First-principles data

Q: What does r2SCAN give for a substitutional Co impurity at the Ni site (CoNi) (site 1 of 2) in Ni3Al2 (Fdd2, No. 43) (1-in-18 replacement)?
A: The density of states within about 0.4 eV of the Fermi level is 0.666 states/eV per atom.

Task: estimate the r2SCAN result for Ba substituting for Ca (next to 6 Au and 2 Pd) in Ca6PdAu5 (C2/m) (1 in 18).
Answer: density of states within about 0.4 eV of the Fermi level 0.549 states/eV per atom

Q: What does HSE06 give for NbW3MoC5 (P3m1)?
A: The density of states within about 0.4 eV of the Fermi level is 0.226 states/eV per atom.

Q: What does MS-B86bl give for PtGaSi (P4/nmm, No. 129)?
A: The density of states within about 0.4 eV of the Fermi level is 0.320 states/eV per atom.